Calculated properties

harmonic transition-state theory on RPBE//rev-vdW-DF2 run on the reaction AlH2(dmap)* → AlH(dmap)* + H* on Al/Cu-terminated η2-CuAl(001) (axes b < c < a), dmap: 1-dimethylamino-2-propoxide finished: log10 k_fwd (s⁻¹) at 200 °C = 6.1, log10 k_fwd (s⁻¹) at 300 °C = 7.4, log10 k_fwd (s⁻¹) at 400 °C = 8.4, log₁₀(k_−1/s⁻¹), reverse step, per site with θ = 1 for each reacting adsorbate, T = 300 °C = 8.8, log10 of the reactive sticking coefficient at 300 °C = -0.2
HSE06 run on cubic La2O3, B atom occupying an O lattice site (BO) finished: nearest-neighbour B–O distance, charge state +1 = 1.39 angstrom, boron displacement from the lattice site in the +1 charge state = 2.51 angstrom, nearest-neighbour B–O distance, charge state 0 = 1.44 angstrom, boron displacement from the lattice site in the 0 charge state = 1.93 angstrom, nearest-neighbour B–O distance, charge state -1 = 1.55 angstrom, boron displacement from the lattice site in the -1 charge state = 1.92 angstrom
harmonic transition-state theory on r2SCAN+rVV10//rev-vdW-DF2 run on RhCl(PF3)2(ads) → Rh(PF3)2(ads) + Cl(ads) on Rh(111) at a B precoverage of 23.5 nm⁻², A = 1.57 nm² (remark: the same calculation in rev-vdW-DF2 missed its lab check on clean surfaces' barriers; the surface itself rearranges; a bond is so stretched that an adsorbate may be little more than its pieces; the layer rearranges into a higher form than its reference, and a lower one may exist; it may split as it lands; the layer has a lower arrangement that the search missed; the search may have missed a lower arrangement of the layer; no saddle, and the path may rise further; the slab's lower magnetic state isn't used; may be too fast, as any rise to the separated fragments isn't counted) finished: log10 k_fwd (s⁻¹) at 200 °C = 10.0, log10 k_fwd (s⁻¹) at 300 °C = 10.4, log10 k_fwd (s⁻¹) at 400 °C = 10.6
RPBE//r2SCAN+rVV10 run on GaN(000-1) with adsorbed H, reaction NH2(g) + H* → NH3(g) (abstraction by a radical) at a surface N atom, H-covered to 0.75 monolayer, 1.05 nm² periodic surface cell (remark: r2SCAN+rVV10 missed its lab check on barriers) finished: transition-state energy relative to the adsorbed state = 0.30 eV, transition-state energy relative to the separated reactants = 0.13 eV, reverse activation energy from the adsorbed products = 0.48 eV, ΔE‡_overall, largest rise from any state to a subsequent one, desorption step included = 0.30 eV
r2SCAN+rVV10 run on SiO2(101) (α-cristobalite, 4.9 single silanols/nm²), reaction Mg-O-H* + ZnEt2 → Mg-O-ZnEt* + C2H6 (next cycle's ligand exchange; following O-H* + MgCp2 → O-Mg(C5H5)* + CpH and then O-Mg(C5H5)* + H2O → O-Mg(OH)* + CpH; the grafted Mg is bonded to two O and one OH of the surface), simulation cell of area 1.63 nm² (remark: this method missed its lab check on barriers; other bonds change too; the starting surface has a lower form) finished: transition-state energy above the adsorbed reactants = 0.21 eV, transition-state energy relative to the separated reactants = -0.90 eV, reverse activation energy relative to the adsorbed products = 1.62 eV, effective activation barrier E_eff (maximum height of any state above any preceding state, desorption included) = 0.21 eV
transition-state theory on r2SCAN+rVV10 run on single Co adatom on one layer of pseudomorphic Pt on Ir(111) (remark: not checked against measurements; the added element's arrangement is assumed; only a scale, as the barrier is under 3 kT) finished: Γ_hop per path in the easiest direction at 250 °C = 5.7e+10 s⁻¹, Γ_hop per path in the easiest direction at 400 °C = 1.1e+11 s⁻¹
r2SCAN run on Ga-Zn-O in the amorphous phase (Ga:Zn at. ratio 1:2), O atom (bonded to 2 Ga and 1 Zn; 3.83 Å from the defect) at interstitial H (charge +1; as a hydroxyl; nearest metals Ga at 2.4 Å, Zn at 2.5 Å, Zn at 2.5 Å, Zn at 2.7 Å and Zn at 2.7 Å) (remark: such values missed their lab check; a learned potential made the glass; includes a lasting rearrangement of the glass) finished: ¹⁷O NMR quadrupolar coupling parameter C_Q = 4.91 MHz, EFG asymmetry parameter η = 0.52
r2SCAN+rVV10 on r2SCAN geometries run on cubic Co1 Si2 in Fm-3m, decohesion at a (111) layer of rhenium atoms substituting for cobalt, CaF2-type structure, Re areal density 2.05 nm⁻² or 1 per 4 in-plane primitive cells, neutral supercell, cut between layers spaced 1.53 Å, Si outermost on both faces (remark: not checked against measurements) finished: change in rigid work of separation per Re atom relative to the pure crystal = -0.50 eV, maximum traction under rigid separation (estimated at the r2SCAN peak-traction opening) = 30.3 GPa, estimated change in peak cohesive stress (σ_max − σ_max,pure)/σ_max,pure at the r2SCAN peak-traction opening = -4.8 %
PBEsol on HSE06 geometries run on diamond (C), Au substitutional (AuC), charge +2, spin 1/2, about C3v symmetry, nucleus: C with 4 C at 1.52 to 1.55 Å, 2.25 Å from the atom with the most spin, mean of 3 alike finished: isotropic ¹³C hyperfine coupling constant = 28.9 MHz, dipolar part of the ¹³C hyperfine interaction, (A∥ − A_iso)/2 = 4.69 MHz, N↑ − N↓ in the atom's Voronoi cell = 0.036 electrons
harmonic transition-state theory on RPBE//rev-vdW-DF2 run on surface reaction Al(CH2CHCH2)I2_ads → AlI2_ads + CH2CHCH2_ads on NiAl(100), Al termination (remark: an adsorbate has partly split) finished: log₁₀(k_−1/s⁻¹), reverse step, per site with θ = 1 for each reacting adsorbate, T = 300 °C = 6.1
rev-vdW-DF2 run on CNH2 adsorbed on Al-terminated Ni2Al3(10-11) (remark: this method missed its lab check) finished: ΔEf (vs. CH4(g), NH3(g), H2(g)) = 0.99 eV
RPBE//r2SCAN+rVV10 run on hydroxylated α-Al2O3(0001) with 15.3 bridging OH/nm², reaction O-H* + O-TaCl4* → (O)2TaCl3* + HCl (later ligand exchange; following O-H* + TaCl5 → O-TaCl4* + HCl; the grafted Ta is bonded to one O and two OH of the surface), surface supercell of 1.37 nm² (remark: not checked against measurements) finished: reaction energy to the separated products = 0.00 eV, ΔE_rxn (separated products, best site found) = -0.18 eV, reaction energy to the adsorbed products, before desorption = 0.04 eV, desorption energy of the volatile product = -0.04 eV
r2SCAN run on Cd1 Te1, Na atom occupying a Cd lattice site adjacent to interstitial H (Na_Cd–H_i), charge 0, C3v symmetry, local vibrational mode: the 4th highest of 4, mostly of atoms other than the defect's H and Na, 2-fold degenerate (remark: may lie within the host's longitudinal optical band) finished: mode kinetic energy fraction on the defect Na = 0.07, squared amplitude of the normalised mass-weighted eigenvector on a nearby Te atom (highest value among 3 such atoms) = 0.06, mode kinetic energy fraction on the 2nd-largest contributor of 3 nearby Te atoms = 0.05, fractional contribution of a nearby tellurium atom to the kinetic energy of the mode (3rd highest of 3 such contributions) = 0.05
HSE06 ΔSCF run on amorphous Al2O3 on amorphous InGa3Zn2O8, Ga atom (bonded to 4 O at 1.81 to 1.89 Å; 2.4 Å from the defect's centre; 0.4 Å into the amorphous InGa3Zn2O8 from the interface) at an O vacancy (charge +2; 0.2 Å into the amorphous InGa3Zn2O8 from the interface) in a stack (remark: atoms' shifts narrowly missed their lab check; one small model of the interface; includes a wider rearrangement of the stack) finished: Ga 2p binding energy shift relative to the average inside the defect-free amorphous InGa3Zn2O8 = 0.60 eV
RPBE run on copper segregated at the Ir(111)∥N-terminated wz-AlN(000-1) coincidence interface, one solute per 0.77 nm² of interface, lattice-matched at 4:3 surface cells with a 30° twist, mismatch strain of 1% and 1% taken up by AlN (remark: the same calculation in r2SCAN missed its lab check; an idealized interface, with no sites tried inside the AlN; the fracture surfaces are metastable) finished: Rice-Wang embrittlement energy per solute atom, signed negative for embrittlers and positive for cohesion enhancers, solute ending up on the Ir fracture surface = -1.28 eV
HSE06 ΔSCF on r2SCAN+rVV10 geometries run on OH-terminated m-HfO2(001) (7.6 bridging OH nm⁻²), Cl atom (bonded to Mo) of intact adsorbed MoO2Cl2, coverage 0.95 × 10¹⁴ cm⁻² (remark: its lab check passed, but had no case like this) finished: Cl 2p3/2 core ionization energy (relative to the vacuum level of the surface with no adsorbate, calibrated using one experimental peak) = 204.37 eV
r2SCAN molecular dynamics run on dimerized Si(100) (2×1) with a single F chemisorbed on every dimer atom, one impact of a neutral 25 eV Ne atom, incident along the surface normal, on a trajectory passing 1.31 Å from the Si atom 2.5 Å below the top and 0.63 Å from the Si atom 3.9 Å below the top, substrate at 0 K, depth measured down from the topmost host atom, negative above it (remark: one trajectory, not a mean) finished: kinetic energy of the target slab 26.3 fs into the simulation = 0.07 eV, kinetic energy of the target slab 30.7 fs into the simulation = 0.14 eV, kinetic energy of the target slab 45.9 fs into the simulation = 6.49 eV, kinetic energy of the target slab 69.8 fs into the simulation = 14.34 eV, kinetic energy of the target slab 214.7 fs into the simulation = 4.17 eV, kinetic energy of the target slab 343.7 fs into the simulation = 4.16 eV
r2SCAN run on InGaZnO4 quenched into the amorphous state at 3 K ps⁻¹, O atom (bonded to 1 In and 2 Ga; 2.70 Å from the defect) at interstitial H (charge -1; as H on metal; nearest metals In at 1.8 Å, Zn at 2.5 Å, Ga at 2.9 Å, In at 3.1 Å and Ga at 3.1 Å) (remark: not checked against measurements; a learned potential made the glass; usually not the lowest form at this charge; includes a lasting rearrangement of the glass; without the cell's charged background, about 0.2 eV higher per unit of positive charge; with the core hole its sign may differ) finished: O 1s binding energy shift in the initial-state approximation, relative to the O mean in the pristine film = -0.31 eV, O 1s BE shift (initial state only, same atom, defective minus pristine) = -0.59 eV
r2SCAN run on TaB2 in P6/mmm, Hf on Ta's site finished: net Bader charge of hafnium = 1.70 e, local magnetic moment on Hf = 0 Bohr magnetons, relaxation volume = 1.9 Å³, shortest hafnium-boron distance = 2.44 angstrom, shortest hafnium-tantalum distance = 3.10 angstrom
ωB97M-V/SMD//B3LYP-D4 run on Ge–Ge scission by F⁻ in aqueous media (germanium modeled as the Ge(GeH3)(OH)F–GeH3 cluster), plus 3 explicit H2O, etchant conc. 1 M, proceeding associatively (remark: this method missed its lab check) finished: G(reactant complex) − G(separated reactants) at 25 °C = 26.2 kJ/mol, ΔG‡(TS1) vs. separated reactants (Ge–F formation, 25 °C) = 26.4 kJ/mol, Gibbs free energy of the first intermediate (adduct) relative to the separated reactants at 25 °C = 15.7 kJ/mol, Gibbs energy of the second transition state relative to the separated reactants (Ge-O forms and Ge-Ge breaks, 25 °C) = 120.9 kJ/mol, ΔG of the second intermediate vs. separated reactants (bond broken, new group bound to the center, 25 °C) = 106.6 kJ/mol, ΔG‡ for H transfer via TS3 measured from the separated reactants at 25 °C = 116.0 kJ/mol
PBEsol run on cubic Pt in Fm-3m, substitutional Nb on the Pt site at the 1/2⟨110⟩ 60° dislocation, b = 1/2⟨110⟩, ξ ∥ ⟨110⟩, (111) glide plane, defect repeated periodically every 8.3 Å along the line finished: nearest-neighbor distance of Nb in the bulk = 2.74 angstrom, Löwdin atomic charge on Nb (bulk) = 0.22 e
LDA run on PtSSe(S-Pt-Se)/PtS2 in AbC AbC stacking, PtSSe on top and its atoms listed from the bottom, stacking order: bottom → top, anions: uppercase, in-plane lattices: strained to match (remark: not checked against measurements) finished: valence band edge referenced to the upper vacuum level = -4.859 eV, conduction band edge with respect to the vacuum level above the slab = -4.498 eV
HSE06 run on one Si atom replacing C in the vicinity of the Al2O3/4H-SiC(0001) interface, C-face (000-1) 4H-SiC/Al2O3 interface 2, 0.5 Å into the 4H-SiC, 1O+3Si coordination (remark: one site in one model; involves a charge that breaks a bond of the interface's own; this method missed its lab check) finished: isotropic HFCC (29Si) of the atom with the largest spin population, charge state -1 = -13.7 MHz
r2SCAN run on Zr at the Σ13 (431)[-111] symmetric tilt grain boundary in bcc Mo, substitutional at the most compressed Mo site, one solute per 1.01 nm² (remark: this method missed its lab check) finished: energy change on moving the solute from a substitutional site in bulk Mo to the segregation site = 0.57 eV